Simulation summary

Li2AgSn2, (001) film, about 10 Å thick (on the ordered crystal's own axes), with Zn for the outermost Li / GGA-PBE (remark: doubtful) / N(E) within ~0.2 eV of E_F: 0.554 states/eV per atom
RbLi2I3 [Immm] / MACE-MPA-0 (machine-learned potential) / average volume per atom: 36.8 Å³/atom